Calculations on the BiOCl/WSeS vdW heterojunction with r2SCAN+rVV10 with HSE06 band edges yield a ΔE$_{c}$ (BiOCl relative to WSeS) of -0.670 eV.
With r2SCAN+rVV10, we obtain for Pbcn W$_{2}$C(010) on an I4/mmm KAgO(110) substrate a shortest interfacial contact distance of 1.78 angstrom and an interface dipole barrier of 2.23 eV.
Calculations on Bi(0001) on TiO2-ended SrTiO3(001) (cubic perovskite structure) with r2SCAN+rVV10 (remark: this method failed a lab check: a work of adhesion's change between two substrates) yield an interface separation energy of 0.410 J m-2, a W$_{adh}$ (upper limit 2 × metal surface energy) of 0.414 J m-2 and an angle of contact of 70.6 degrees.
With r2SCAN+rVV10 with HSE06 band edges, we obtain for P-3m1 BaMg2P2(10-11) on P-3m1 BaMg2As2(10-11) a ΔE$_{v}$ (BaMg$_{2}$P$_{2}$ relative to BaMg$_{2}$As$_{2}$) of -0.481 eV and a ΔE$_{c}$ (BaMg$_{2}$P$_{2}$ relative to BaMg$_{2}$As$_{2}$) of -0.298 eV.
Calculations on Fm-3m YSb(100) on an I-4 ZnAl$_{2}$Te$_{4}$(100) substrate with r2SCAN+rVV10 yield a shortest interfacial contact distance of 3.21 angstrom and an interface dipole barrier of 0.0569 eV.
Calculations on Pm-3n Nb$_{3}$Ge(110) on a Pm-3m YZn(110) substrate with r2SCAN+rVV10 yield a work of separation per unit area of 3.06 J m-2, a shortest interfacial contact distance of 2.72 angstrom and a Φ(Nb$_{3}$Ge) − Φ(YZn) of -0.0694 eV.
Calculations on Ibam Ti6Ge5(110) on Immm Na2PtO2(011) with r2SCAN+rVV10 with HSE06 band edges (remark: this method failed a lab check: a barrier's change between two metals on one substrate) yield an n-type barrier height of 1.18 eV and a p-type barrier height of 2.01 eV.
As measured, Ag on SiO2 (amorphous) has a Schottky barrier for electrons of 4.2 eV (film, metal Fermi level to SiO2 conduction band edge). Calculations on a film of Ag(111) on rutile-type SiO$_{2}$(100) with r2SCAN+rVV10 with HSE06 band edges yield an n-type barrier height of 2.16 eV.
Calculations on the CdSSe (Se content 18.75%)/Zn$_{0.6875}$Mg$_{0.3125}$S$_{0.25}$Te$_{0.75}$ heterojunction, pseudomorphic on InP(001) with HSE06 + spin-orbit coupling yield a ΔE$_{c}$ (Zn$_{0.6875}$Mg$_{0.3125}$S$_{0.25}$Te$_{0.75}$ relative to CdS$_{0.8125}$Se$_{0.1875}$) of 1.05 eV, a ΔE$_{v}$ (CdS$_{0.8125}$Se$_{0.1875}$ relative to Zn$_{0.6875}$Mg$_{0.3125}$S$_{0.25}$Te$_{0.75}$) of -0.956 eV, a calculated band gap E$_{g}$ of CdS$_{0.8125}$Se$_{0.1875}$ of 1.90 eV and a calculated band gap E$_{g}$ of Zn$_{0.6875}$Mg$_{0.3125}$S$_{0.25}$Te$_{0.75}$ of 2.00 eV.
With r2SCAN+rVV10 with HSE06 band edges, we obtain for Pnma CaH$_{2}$(001)/P6$_{3}$/mmc MoTe$_{2}$(0001) a ΔE$_{v}$ (CaH$_{2}$ relative to MoTe$_{2}$) of -0.324 eV and a ΔE$_{c}$ (CaH$_{2}$ relative to MoTe$_{2}$) of 2.60 eV.
Calculations on the Fm-3m YH$_{2}$(110)/I-4 ZnGa$_{2}$Se$_{4}$(100) interface with r2SCAN+rVV10 with HSE06 band edges (remark: this method failed a lab check: a barrier's change between two metals on one substrate) yield an n-type barrier height of 0.426 eV and a p-type barrier height of 2.00 eV.
With r2SCAN+rVV10, we obtain for P6$_{3}$/mmc Er(0001) on a R-3m Bi$_{2}$Te$_{2}$Se(0001) substrate (remark: this method failed a lab check: work of separation) a work of separation per unit area of 1.84 J m-2.
Calculations on P-6m2 NbN(10-10) on Pnna GeAsSe(001) with r2SCAN+rVV10 with HSE06 band edges (remark: this method failed a lab check: a barrier's change between two metals on one substrate) yield an n-type barrier height of 1.72 eV and a p-type barrier height of 0.560 eV.
Calculations on R3m InSe(0001)/P6$_{3}$/mmc MoTe$_{2}$(0001), coincidence cell 2 with r2SCAN+rVV10 with HSE06 band edges yield a ΔE$_{v}$ (InSe relative to MoTe$_{2}$) of -0.459 eV and a ΔE$_{c}$ (InSe relative to MoTe$_{2}$) of -0.544 eV.
With r2SCAN+rVV10, we obtain for Fm-3m Au(111) on Pm-3m K3AuO(110) (remark: this method failed a lab check: work of separation) a work of separation per unit area of 0.612 J m-2.
Calculations on Fm-3m Au(111) on a P-3c1 Mg$_{4}$Nb$_{2}$O$_{9}$(0001) substrate with r2SCAN+rVV10 yield a shortest interfacial contact distance of 2.82 angstrom and an interface dipole barrier of 1.20 eV.
Calculations on P2/c GdTaO4(001) on I-4 Cu2ZnSnS4(001), fit 3 with r2SCAN+rVV10 yield a work of separation per unit area of 0.970 J m-2, a shortest interfacial contact distance of 2.02 angstrom and an interface dipole barrier of -0.104 eV.
Calculations on Pm-3m FeNi3(100) on Fm-3m Cs2ZrCl6(100) with r2SCAN+rVV10 yield a shortest interfacial contact distance of 2.39 angstrom and an interface dipole barrier of 1.58 eV.
Calculations on P6$_{3}$/mmc WS$_{2}$(0001)/Fd-3m Si(110), coincidence cell 2 with r2SCAN+rVV10 with HSE06 band edges yield a ΔE$_{v}$ (WS$_{2}$ relative to Si) of -0.0492 eV and a ΔE$_{c}$ (WS$_{2}$ relative to Si) of 0.339 eV.
Calculations on P4/nmm BiOCl(001) on Fddd Ag2SO4(011) with r2SCAN+rVV10 with HSE06 band edges yield a ΔE$_{v}$ (BiOCl relative to Ag$_{2}$SO$_{4}$) of -1.64 eV and a ΔE$_{c}$ (BiOCl relative to Ag$_{2}$SO$_{4}$) of -1.44 eV.
Calculations on orthorhombic Cu-Au compound Cu$_{5}$Au (#65) with r2SCAN meta-GGA yield a ΔH$_{f}$ of -0.02 eV per atom.
With r2SCAN meta-GGA, we obtain for ZrSi on AlP(001) an interfacial energy σ of 1.16 J m-2.
With r2SCAN meta-GGA, we obtain for BaSr7Ti8O24 (Pm-3m) a theoretical density of 5.24 g/cm³, an E$_{hull}$ (compound itself excluded from the hull) of 3 meV/atom and a cohesive energy E$_{c}$ of 6.45 eV per atom.
Calculations on P-3m1 BaMg$_{2}$P$_{2}$(0001)/P-3m1 BaMg$_{2}$Bi$_{2}$(0001) with r2SCAN+rVV10 with HSE06 band edges yield a ΔE$_{v}$ (BaMg$_{2}$P$_{2}$ relative to BaMg$_{2}$Bi$_{2}$) of -1.14 eV and a ΔE$_{c}$ (BaMg$_{2}$P$_{2}$ relative to BaMg$_{2}$Bi$_{2}$) of 0.0494 eV.
With r2SCAN+rVV10 with HSE06 band edges, we obtain for WSi$_{2}$N$_{4}$ monolayer on a Mo(110) electrode (remark: this method failed a lab check: a barrier's change between two contacts, against spectra) an n-type barrier height of 0.304 eV and a p-type barrier height of 2.39 eV.
With r2SCAN+rVV10 with HSE06 band edges, we obtain for the Fm-3m Pd(100)/I4/mmm Ba$_{4}$As$_{2}$O(001) interface (remark: this method failed a lab check: a barrier's change between two metals on one substrate) an n-type barrier height of 0.255 eV and a p-type barrier height of 0.878 eV.
Calculations on ZrNCl monolayer on a Ru(0001) electrode with r2SCAN+rVV10 yield an ideal work of separation (unrelaxed) of 0.560 J m-2, an interlayer distance of 2.65 angstrom, a work function Φ of the contact of 5.11 eV and a ΔE$_{vac}$ on adding the sheet of -0.457 eV.
With r2SCAN+rVV10 with HSE06 band edges, we obtain for an As2Se3 (010)/BaSnF6 (01-12) stack a ΔE$_{v}$ (As$_{2}$Se$_{3}$ relative to BaSnF$_{6}$) of 5.26 eV and a ΔE$_{c}$ (As$_{2}$Se$_{3}$ relative to BaSnF$_{6}$) of -0.523 eV.
Calculations on the Mo$_{0.25}$W$_{0.75}$S$_{2}$/PtSTe vdW heterojunction with r2SCAN+rVV10 yield an E$_{b}$ of 16.2 meV/Å^2, an interlayer distance of 3.65 angstrom and an interfacial dipole step ΔV of 0.0958 eV.
Calculations on P6$_{3}$/mmc PtSn(10-11) on a Fm-3m TiN(100) substrate with r2SCAN+rVV10 yield a work of separation per unit area of 2.10 J m-2, a shortest interfacial contact distance of 2.04 angstrom and a Φ(PtSn) − Φ(TiN) of 2.00 eV.
Calculations on the Ge impurity in Ag at T = 650 K with r2SCAN meta-GGA yield a free energy of solute segregation to grain boundaries of -0.229 eV, a segregation energy at the most favorable site of -0.431 eV and a volume change per solute atom of 0.09 Å^3.
Calculations on R-3m BaGeF$_{6}$(01-12)/Fd-3m Ge(110) with r2SCAN+rVV10 with HSE06 band edges yield a ΔE$_{v}$ (BaGeF$_{6}$ relative to Ge) of -6.45 eV and a ΔE$_{c}$ (BaGeF$_{6}$ relative to Ge) of 1.43 eV.